thermal ALD of Cu on Cu(111) from [Cu(iPr-amd)]2, then HI, then H2 (doses: 10 Pa for 2 s then 100 Pa for 10 s then 100 Pa for 10 s, with 5 s purges, iPr-amd: N,N'-diisopropylacetamidinate) was studied in a mean-field microkinetic model on optB88-vdW//rev-vdW-DF2 (worse than guessing on published processes) (remark: this model missed its lab check; the precursor already loosens a ligand as it lands; the model has no sink for the precursor's carbon, so any that stays limits growth; unlimited, CVD-like growth from an endless supply of gas), where its net Cu growth per cycle (100 °C) equals 16 atoms/nm², its net Cu growth per cycle (200 °C) equals 440 atoms/nm² and its net Cu growth per cycle (300 °C) equals 8400 atoms/nm².